Computed values

compound  symmetry  method  plasma frequency [eV]  r.m.s. Fermi speed [×10⁵ m/s]  product of electrical resistivity ρ and carrier mean free path λ [×10⁻¹⁶ Ω m²]  minimum plasma frequency [eV]  highest plasma frequency ωp in any direction [eV]  ρ0λ along the best axis [×10⁻¹⁶ Ω m²]
Y2Ir3Si5  Ibam  r²SCAN  2.46  3.38  30.1  2.21  2.85  24.2
Ca2In3Sn3  Pmmm  r²SCAN  6.92  10.1  11.1  6.51  7.23  10.1